DFT results

| Formula | Symmetry | Case | Functional | Result |
|---|---|---|---|---|
| La4Sn3Y | I4/mcm | (101) surface plane, film thickness 8.3 Å | HSE | N(E) within ~0.2 eV of EF 0.763 states/eV per atom |
| W3GaAl3Ge2 | C2 | (001) surface, 6.7 Å film | GGA-PBEsol | N(E) within ~0.2 eV of EF 0.640 states/eV per atom |
| Mo2V | - | (010)-oriented film, ~11 Å slab cut parallel to the {110} planes of the cubic parent structure | GGA-PBEsol | N(E) within ~0.2 eV of EF 0.872 states/eV per atom |
| O3Re | P6/mmm | (10-10) surface plane, film thickness 12.3 Å | GGA-PBEsol | N(E) within ~0.2 eV of EF 0.252 states/eV per atom |
| MgMnRhPt | F-43m | - | r²SCAN | N(E) within ~0.2 eV of EF 0.349 states/eV per atom; average vF 6.095 10⁵ m/s; spin polarization ratio near the Fermi energy 8.26 %; largest single-site spin moment (m_max) 3.935 μ_B |
| Si4W3 | I4/mmm | (100) surface plane, film thickness 7.9 Å | HSE | N(E) within ~0.2 eV of EF 0.351 states/eV per atom |
| Hf2In5 | - | (100)-oriented film, thickness t ≈ 10 Å | rev-vdW-DF2 | N(E) within ~0.2 eV of EF 0.755 states/eV per atom |
| In2Pt5 | Cccm | (110) surface plane, film thickness 11.9 Å | HSE | N(E) within ~0.2 eV of EF 0.347 states/eV per atom |